{"formula": "tetragonal Ti₄MoC₄", "sg": "I4/m", "case": "(001) face, 8.6 Å film", "xc": "PBEsol", "density of states within about 0.2 eV of the Fermi level [states/eV per atom]": 0.309}
{"formula": "tetragonal Ti₂Rh", "sg": "I4/mmm", "case": "Na_Ti, 1 in 18", "xc": "r2SCAN", "density of states within about 0.4 eV of the Fermi level [states/eV per atom]": 0.756}
{"formula": "orthorhombic Ga₃PAs₂", "sg": "C222₁", "xc": "SCAN+rVV10", "remark": "doubtful: it includes the strain energy of another functional's geometry", "formation energy [eV per atom]": -0.4}
{"formula": "trigonal Sr₃Mn₂FeO₉", "sg": "P3m1", "case": "neutral V_Sr (site 2 of 3), 45-atom cell", "xc": "r2SCAN", "spin polarisation near the Fermi level [%]": 26.06, "net spin moment of the cell [μB]": 10.01, "largest spin moment on one atom [μB]": 2.690}
{"formula": "Be2Zn4SSe5", "sg": "P3m1", "case": "neutral S-on-Se antisite (site 5 of 5), 48-atom cell, from the pure elements", "xc": "TM", "remark": "doubtful: it includes the strain energy of another functional's geometry", "formation energy [eV]": -0.2}
{"formula": "rhombohedral Au₄In₅Sn₃", "sg": "R3m", "case": "Cd_In (site 1 of 5), 20% Cd", "xc": "HSE06", "density of states within about 0.4 eV of the Fermi level [states/eV per atom]": 0.291}
{"formula": "Hg3Zn3S4Te2", "sg": "Cm", "xc": "r2SCAN", "electron effective mass [electron masses]": 0.07}
{"formula": "orthorhombic LaAuS₂", "sg": "Pbcm", "case": "neutral Cuᵢ, 32-atom cell, from the pure elements", "xc": "MACE-MPA-0 (machine-learned potential)", "formation energy [eV]": 0.7}
{"formula": "tetragonal Ti₂MoNi", "sg": "P4/mmm", "xc": "PBEsol", "volume [Å³ per atom]": 14}
{"formula": "hexagonal HfRh₃Ge₂", "sg": "P6₃/mmc", "case": "(101̄0) face, 7.3 Å film", "xc": "mTASK", "density of states within about 0.2 eV of the Fermi level [states/eV per atom]": 0.516}
{"formula": "cubic K₂TiRuO₆", "sg": "Fm3̄m", "xc": "r2SCAN", "density of states within about 0.4 eV of the Fermi level [states/eV per atom]": 0.425}
{"formula": "monoclinic AgCdGaSe₃", "sg": "Cc", "xc": "HSE06", "mean distance from Se to its 4 nearest neighbours [Å]": 2.586}
{"formula": "orthorhombic ordered Sn₀.₆Si₀.₄", "sg": "Imma", "xc": "r2SCAN", "formation energy [eV per atom]": 0.2}
{"formula": "Ga5Al7", "sg": "C2/m", "case": "neutral Al vacancy (next to 8 Al and 4 Ga), 36-atom cell, Al-rich", "xc": "LDA", "remark": "doubtful: it includes the strain energy of another functional's geometry", "formation energy [eV]": 0.2}
{"formula": "tetragonal Ba₂IrGaN", "sg": "P4/mmm", "case": "Cs_Ba, 1 in 12", "xc": "rMS-RPBEl", "remark": "doubtful: it includes the strain energy of another functional's geometry", "substitution energy [eV]": 2.0}
{"formula": "orthorhombic YZn₂Sn₂", "sg": "Cmcm", "case": "(001) face, 8.6 Å film", "xc": "r2SCAN", "density of states within about 0.2 eV of the Fermi level [states/eV per atom]": 0.552}